| Compound | Space group | Functional | Remark | Formation energy [eV/atom] |
|---|---|---|---|---|
| Nb₆InSn | Pm3̄ | HSE06 | doubtful: it includes the strain energy of another functional's geometry | -0.16 |